Calculated properties

According to r²SCAN (VASP, relaxed, arrangements: 3), O migration along the Si⁰-Si¹⁺-O path at the Si(111)/SiO2 interface (model E, entry 21: Si-Si bond length 2.38 Å, Si-O-Si bond angle 127°) under -1.5% strain in the +1 charge state has an energy change in the hop of 5.32 eV.
At the r²SCAN (VASP, on a learned potential's structure, mesh: 2) level, the interfacial Si hop in Si(110)/SiO2 (model D, path O-Si⁴⁺-O around site 25, θ(Si-O-Si) = 141°, 127°) shows an energy change in the hop of 0.850 eV.